Simulation summary

According to r2SCAN+rVV10, Fd-3m Ge(100) on P4/nmm PbClF(001) has a work of separation of 0.438 J/m², a shortest distance across of 3.38 Å and an interface dipole of -0.653 eV.